Simulation summary

## silicon-I, Co_Si defect, charge -1, spin 1, about Cs symmetry, nucleus: Co with 4 Si at 2.31 to 2.33 Å, part of the defect and with the most spin
HSE06 results
remark: not checked against measurements
C_Q(⁵⁹Co): 69.0 MHz
EFG asymmetry parameter η: 0.07